Simulation summary

At the r²SCAN+rVV10 level, monoclinic Cr1 Se5 Sr4 [#11] shows an energy of formation of -1.99 eV per atom.
According to r²SCAN, cubic strontium yttrium niobate [#225] has an energy of formation of -3.32 eV per atom.
According to r²SCAN+rVV10, trigonal lead(IV) sulfide [#164] has an energy of formation of -0.09 eV per atom.
According to r²SCAN+rVV10, rhombohedral Mg1 P2 Pb1 S6 [#146] has an energy of formation of -0.68 eV per atom.